DFT results

According to rev-vdW-DF2 on r²SCAN+rVV10 geometries, the reaction Si-CH3 + HF → Si-F + CH4 of one molecule with one Si-CH3 bond in organosilicate glass (SiCOH) with one methyl group to three Si (modelled as Si30C10O55H30) (at one 1.84 Å bond picked for a low transition state, with the attacked Si bonded to 3 O and 1 C, and the leaving C to 3 H and 1 Si at angles of 110°, 111° and 112° to the bond) (remark: barely checked against measurements; the glass is a bond-switching model; probably about 0.2 eV too low, to judge by coupled cluster on molecules) has an energy of the transition state with respect to the separated reactants (free molecule and glass) of 1.27 eV and an energy barrier relative to the most stable pre-reaction complex at the bond of 1.64 eV.